According to r²SCAN, ThNiGe2 [Cmcm] has a density of 9.71 g/cm³, an energy above competing phases of -42 meV/atom, a cohesive energy of 5.34 eV/atom and a states at Fermi level of 0.31 per eV per atom.

At the a learned potential, on a structure that the potential relaxed and DFT didn't level, K2La2Se3 [R-3m] shows a volume by a learned potential, on a structure that it relaxed and DFT didn't of 35.09 Å³ per atom, a formation energy by a learned potential, on a structure that it relaxed and DFT didn't of -1.787 eV per atom and an energy above rivals by a learned potential, on a structure that it relaxed and DFT didn't of 34 meV per atom.